Calculated properties

Q: What does r2SCAN+rVV10 give for Sr2LaY2Se4I2 (P3m1)?
A: The magnetization M is 0.00 μ_B/atom.

Q: What does Boltzmann equation in r2SCAN+U give for CrIr₂V₃O₁₂ (No. 44) (temperature: 300, grain: 50)?
A: The average frequency-normalised phonon broadening at room temperature from r2SCAN+U Boltzmann transport calculations is 0.76 %.